DFT results

LDA predicts that CsAgTe [P4/nmm] has a cell volume per atom of 32.3 Å^3/atom.
HSE06 gives ZrCoGe2Si2 [R3m] a cell volume per atom of 16.1 Å^3/atom.